Calculations on Th3Si4 [Immm] with r2SCAN meta-GGA yield an E_form of -0.7 eV/atom. Calculations on BaNiO3-type barium zirconium selenide with r2SCAN meta-GGA yield an E_form of -1.9 eV/atom. Calculations on RbYO2 [P63/mmc] with r²SCAN+rVV10 yield an E_form of -3.0 eV/atom. Calculations on Ca2ZnMoN4 [I-4] with r2SCAN meta-GGA yield an E_form of -0.9 eV/atom. Calculations on Zr4PSCl4 [P-3m1] with vdW-DF3-opt2 yield an E_form of -1.7 eV/atom. With r²SCAN+rVV10, we obtain for Sn6SiO8 [F-43m] an E_form of -1.7 eV/atom. Calculations on LiIn2PS2 [P-4m2] with r²SCAN+rVV10 yield an E_form of -0.9 eV/atom. Calculations on CaSb2O6 [P63/mcm] with r2SCAN meta-GGA yield an E_form of -2.1 eV/atom. Calculations on CaSc2CuC4 [Immm] with DFT (PBE) yield an E_form of -0.1 eV/atom. With r²SCAN+rVV10, we obtain for I (iodine) [Cmcm] an E_form of 0.1 eV/atom. Calculations on the magnesium aluminum germanide Mg4Al3Ge4 [C2/m] with DFT (PBEsol) yield an E_form of -0.1 eV/atom. Calculations on the lithium scandium selenide LiScSe2 [P-3m1] with r2SCAN meta-GGA yield an E_form of -1.8 eV/atom. With optB86b-vdW, we obtain for the mercury indium selenide Hg3In2Se6 [Cm] an E_form of -0.3 eV/atom. Calculations on MoOsB4 [P-6m2] with r2SCAN meta-GGA yield an E_form of -0.3 eV/atom. With DFT (PBE), we obtain for the manganese aluminum boride MnAlB [Cmcm] an E_form of -0.3 eV/atom. Calculations on WO3 (tungsten trioxide) [Cc] with HSE06 hybrid DFT yield an E_form of -2.1 eV/atom. Measurements on WO3 (P21/c) find a formation enthalpy of -195.7 kcal/mol (298 K).